Computed values

| Compound | Space group | Functional | Mean plasma energy ħω_p [eV] |
|---|---|---|---|
| Ni₂In₃SnO₈ | C2/m, no. 12 | r²SCAN, from the Fermi surface | 2.49 |
| Mo2As | P4/nmm | r²SCAN, from the Fermi surface | 2.46 |